Simulation summary

When a neutral Cd antisite on the Cl site in trigonal cesium scandium cadmium chloride CsScCdCl6 [P312, no. 149] (27-atom cell) is calculated with DFT-PBEsol, the calculated widest gap near the Fermi level is 1.782 eV and the calculated gap between filled and empty levels is 0.405 eV.

We ran GW (G0W0 from r2SCAN) on triclinic indium chromium manganese oxide In2CrMnO6 [P1, no. 1] and found that its calculated widest gap near the Fermi level is 1.844 eV and its calculated gap between filled and empty levels is 1.844 eV.

When scheelite-type hafnium germanate is calculated with r2SCAN+rVV10, the calculated widest gap near the Fermi level is 5.019 eV and the calculated gap between filled and empty levels is 5.019 eV.

When a Br substitutional on S (next to 1 Cr, 2 Ga and 1 Mg) in orthorhombic magnesium chromium gallium sulfide MgCrGaS4 [Imma, no. 74] (1 in 16) is calculated with HSEsol, the calculated widest gap near the Fermi level is 0.871 eV, the calculated gap between filled and empty levels is 0.709 eV and the largest spin moment on one atom is 3.573 μB.

When a Ni substitutional on Ag in chalcopyrite silver aluminum selenide (1 in 8) is calculated with revPBE0, the calculated widest gap near the Fermi level is 2.741 eV, the calculated gap between filled and empty levels is 2.741 eV, the net spin moment of the cell is 1 μB and the largest spin moment on one atom is 0.934 μB. When undoped AgAlSe2 (chalcopyrite, I-42d) is measured, the band gap is 2.55 eV.

When rhombohedral AsGa7P6 [R3m, no. 160] is calculated with hybrid DFT (HSE06), the calculated widest gap near the Fermi level is 2.042 eV and the calculated gap between filled and empty levels is 2.042 eV.

We ran r2SCANh on Ga3Al2B10P15 [P1] (close pair) and found that its calculated widest gap near the Fermi level is 1.416 eV and its calculated gap between filled and empty levels is 1.416 eV.

We ran hybrid DFT (HSE06) on a S substitutional on Se (next to 1 Cd and 3 Hg) in trigonal cadmium mercury zinc selenide Cd2Hg3ZnSe6 [P3m1, no. 156] (1 in 24) and found that its calculated widest gap near the Fermi level is 0.589 eV and its calculated gap between filled and empty levels is 0.589 eV.